Simulation summary

According to optB88-vdW//r²SCAN+rVV10, the reaction [C4H9S]* + HfCpCl3 → Cl* + [C4H9S]Hf(C5H5)Cl2 (HfCpCl3 = trichloro(cyclopentadienyl)hafnium) at a full inhibitor layer of butanethiol (bound by BuSH → C4H9S* + ½ H2; 6.1 per nm²), less one molecule per cell, on bare Cu(111) (1.48 nm² cell) (remark: not checked against measurements) has a net reaction energy with reactants and products at infinite separation of 0.70 eV.
At the r²SCAN+rVV10 level, the reaction O-Hf(NEtMe)3* + O3 → O-Hf(NEtMe)2(NMeCHMe-OOOH)* (oxidant's insertion; following O-H* + Hf(NEtMe)4 → O-Hf(NEtMe)3* + HNEtMe; the grafted Hf is bonded to two O of the surface) on hydroxylated HfO2 (monoclinic) (-111), 2.3 terminal + 2.3 bridging OH/nm^2 (lateral cell area of 1.31 nm²) (remark: not checked against measurements) shows a ΔE_rxn from the separated reactants to the product of -2.76 eV and a best-site reaction energy, separated reactants to product (best of the sites found) of -3.13 eV.
According to r²SCAN+rVV10//rev-vdW-DF2, the reaction CH3* → CH2* + H* on Rh(111) (remark: not checked against measurements; the slab's lower magnetic state isn't used) has a reaction energy relative to isolated adsorbed species, without coadsorbate interactions of -0.23 eV.
According to rev-vdW-DF2, the reaction C2H2* → 2 CH* on Ni/Si-terminated NiSi(111) (remark: not checked against measurements) has a reaction energy relative to isolated adsorbed species, without coadsorbate interactions of 0.19 eV.
According to rev-vdW-DF2, the reaction NH2NH* → NH2* + NH* on Mo(111) (remark: not checked against measurements) has a reaction energy relative to isolated adsorbed species, without coadsorbate interactions of -1.98 eV.
According to rev-vdW-DF2//r²SCAN+rVV10, the etch step (*Si)SiCl3 → *SiCl + SiCl2(g) (SiCl2 leaving; once the site has reacted with 2 HCl) on mono-Cl-terminated Si(100)-(2×1) (one Cl bonded to each dimer atom) (A = 1.18 nm² per surface cell) (remark: r2SCAN+rVV10 missed its lab check on desorption; includes the strain of a crowded layer) has a reaction energy with the separated products as the final state of 1.06 eV and a desorption energy (E_des) of the gas-phase product of 0.35 eV.
According to optB88-vdW//rev-vdW-DF2, the reaction WBr5* + Zn* → WBr4* + ZnBr* on the W(110) surface (remark: this method puts whole depositions too far uphill) has a reaction energy relative to isolated adsorbed species, without coadsorbate interactions of -0.64 eV.
According to optB88-vdW//rev-vdW-DF2, Ru(CO)2(ads) → Ru(CO)(ads) + CO(ads) on N-covered Ru(0001), initial N coverage 3.9 atoms nm⁻² (lateral cell area: 1.02 nm²) (remark: this method puts whole depositions too far uphill; the search may have missed a lower arrangement of the layer) has a reaction energy relative to isolated adsorbed species, without coadsorbate interactions of 0.24 eV.